DFT results

Formula & Method & Remark & Electron barrier [eV] & Hole barrier [eV] \\
\hline
In$_{2}$AsP (110)–MgY interface & r²SCAN with HSE06 band edges & this method failed its lab check & -0.47 & 1.22 \\